DFT results

harmonic transition-state theory on optB88-vdW//rev-vdW-DF2 predicts that *MoO2(C2H5)Br → *MoO2(C2H4)Br + *H over Mo(110) (remark: the same calculation in rev-vdW-DF2 missed its lab check on barriers) has a log10(k_f/s⁻¹) at 200 °C of 6.8, a log10(k_f/s⁻¹) at 300 °C of 7.8, a log10(k_f/s⁻¹) at 400 °C of 8.6 and a log10 k_b (s⁻¹ per site, unit coverages) at 300 °C of 2.8. GGA-PBEsol predicts that anatase TiO2 with 1 Ba for Ti and 2 F for O in 16 formula units (lowest arrangement found, stress-free, space group P-4m2, the ideal anatase cell's axes a ≤ b) (remark: the same calculation in r2SCAN+rVV10 missed its lab check) has a wavenumber of the soft transverse optical phonon polarised along a of 234 1/cm, a soft TO mode frequency for E ∥ b of 234 1/cm, a frequency of the soft mode polarized along c of 280 1/cm, a fraction of the a-axis ionic permittivity due to the soft mode of 0.28, a fractional soft-mode contribution to ε_ion along b of 0.28 and a c-axis soft-mode contribution normalized to the c-axis ionic dielectric constant of 0.11.